Calculated properties

HSE06 + one-dimensional multiphonon theory gives N on C's site next to O on C's site in 4H-SiC in P63mc (on the hexagonal site of C and the hexagonal site of C, net spin 1 μB at charge +2 and 0 μB at charge +1, in a metastable form at charge +1) (remark: the pair isn't bound at some charges; such values missed their lab check badly, and real capture can be far faster) a direct NMP hole capture cross section, 300 K, charge state +1 of 4.2e-19 cm², a direct NMP hole capture cross section, 150 K, charge state +1 of 3.7e-20 cm², a direct NMP hole capture cross section, 450 K, charge state +1 of 1.5e-18 cm², a C_p (300 K, direct multiphonon capture, defect charge q = +1 before capture) of 3.8e-12 cm³/s and an E_a(σ_p) near 300 K, q = +1 before capture of 0.09 eV.
DD-r2SCAN + one-dimensional multiphonon theory with HSE06 coupling predicts that Sn on Ga's site next to a vacancy of Ga in zinc-blende GaAs in F-43m (net spin 1 μB at charge -1 and 0 μB at charge -2) (remark: from an extrapolated curve; other routes probably dominate; such values missed their lab check badly, and real capture can be far faster) has a direct MPE electron capture cross section at room temperature (initial charge -1) of 1.1e-20 cm².
r2SCAN + one-dimensional multiphonon theory with HSE06 coupling predicts that Ir replacing Ge in rutile germanium dioxide (overall spin moment 2 μB when the defect charge is +1, 1 μB when it is 0) (remark: other routes probably dominate; such values missed their lab check badly, and real capture can be far faster) has a direct MPE electron capture cross section at room temperature (initial charge +1) of 6.7e-24 cm².
HSE06 + one-dimensional multiphonon theory gives a Ga-site vacancy neighboring W replacing In in InGaZnO4 (IGZO) in P2/m, No. 10 (with an ordered cation distribution, In sublattice site surrounded by 6 O at 2.19 Å on average, net spin moment 1 μB when the charge is +1 and 0 μB when it is 0, in a metastable geometry when it is +1) (remark: the same atoms are lower as another defect; the carrier changes its orbital on the way; from an extrapolated curve; near or past the s-wave limit, so it only shows fast capture; such values missed their lab check badly, and real capture can be far faster) a direct NMP hole capture cross section, 300 K, charge state 0 of 4.4e-14 cm², a direct NMP hole capture cross section, 150 K, charge state 0 of 7e-14 cm², a direct NMP hole capture cross section, 450 K, charge state 0 of 3.2e-14 cm², a C_p (300 K, direct multiphonon capture, defect charge q = 0 before capture) of 3.6e-07 cm³/s and an E_a(σ_p) near 300 K, q = 0 before capture of -0.02 eV.
HSE06 + one-dimensional multiphonon theory gives Sn replacing Mg in rock salt magnesium oxide (overall spin moment 0 μB when the defect charge is +2, 1 μB when it is +1) (remark: one charge is never the lowest (negative U); from an extrapolated curve; near or past the s-wave limit, so it only shows fast capture; such values missed their lab check badly, and real capture can be far faster) a direct MPE electron capture cross section at room temperature (initial charge +2) of 3.6e-12 cm², a direct MPE electron capture cross section at 150 K (initial charge +2) of 7.1e-12 cm², a direct MPE electron capture cross section at 450 K (initial charge +2) of 2.5e-12 cm², a nonradiative electron capture coefficient at room temperature, direct multiphonon emission, for a center initially in charge state +2 of 7.1e-05 cm³/s and an activation energy of the electron capture cross-section near 300 K, charge state +2 of -0.02 eV.
HSE06 + one-dimensional multiphonon theory gives a P-site vacancy in 3C-gallium phosphide (overall spin moment 1 μB when the defect charge is 0, 0 μB when it is -1) (remark: one charge is never the lowest (negative U); from an extrapolated curve; such values missed their lab check badly, and real capture can be far faster) a direct MPE electron capture cross section at room temperature (initial charge 0) of 4.5e-18 cm², a direct MPE electron capture cross section at 150 K (initial charge 0) of 2.2e-20 cm², a direct MPE electron capture cross section at 450 K (initial charge 0) of 3e-17 cm², a nonradiative electron capture coefficient at room temperature, direct multiphonon emission, for a center initially in charge state 0 of 8.6e-11 cm³/s and an activation energy of the electron capture cross-section near 300 K, charge state 0 of 0.15 eV.
HISS + one-dimensional multiphonon theory with HSE06 coupling predicts that an oxygen divacancy in monoclinic hafnium oxide (O sites: CN = 4 to Hf, d_avg = 2.20 Å, and CN = 4 to Hf, d_avg = 2.20 Å, M = 0 μB (q = -2), 1 μB (q = -3)) (remark: the spin is unsure; a lower electronic state was found; such values missed their lab check badly, and real capture can be far faster) has a direct MPE electron capture cross section at room temperature (initial charge -2) of 1.3e-18 cm².
r2SCAN + one-dimensional multiphonon theory with HSE06 coupling gives Ti replacing Zn in zinc blende ZnS (overall spin moment 0 μB when the defect charge is +2, 1 μB when it is +1) (remark: other routes probably dominate; such values missed their lab check badly, and real capture can be far faster) a direct NMP hole capture cross section, 300 K, charge state +1 of 2.1e-22 cm².